Calculated properties

compound; symmetry; theory; remark; formation energy from the elements [eV per atom]; expt.
Pd5SnGe; P4/mmm; vdW-DF3-opt2; doubtful: it includes the strain energy of another functional's geometry; -0.51; -
PNO2H6; C2/m; DFT-LDA; -; 0.16; PNO2H6 (Cmme): formation enthalpy -180 kcal/mol (298 K)
Ge3Te4; R-3m; DFT-LDA; -; -0.05; -
NbRuIr; P63/mmc; MACE-MPA-0 (machine-learned potential); -; -0.33; -